Simulation summary

formula; system; functional; remark; initial-state zinc 1s core-electron binding energy minus its mean value in the film without defects [eV]; initial-state Zn 1s core-level shift (CLS) from the same atom's binding energy in the pristine structure [eV]
non-crystalline Ga-Zn oxide of metal composition Ga:Zn = 1:5; "Zn atom (bonded to 4 O; 3.23 Å from the defect) at an O vacancy with one H 2.3 Å away (charge -1; as H on metal; the missing O was bonded to 2 Ga and 1 Zn; the metals nearest to the vacant site are Ga at 1.6 Å, Ga at 1.8 Å, Zn at 2.5 Å, Zn at 2.9 Å and Zn at 3.3 Å)"; r2SCAN meta-GGA; "not checked against measurements; a learned potential made the glass; metals trap two of the electrons, and in HSE06 such forms are almost never as stable as charge +1; without the cell's charged background, about 0.2 eV higher per unit of positive charge; with the core hole its sign may differ"; -0.43; 0.00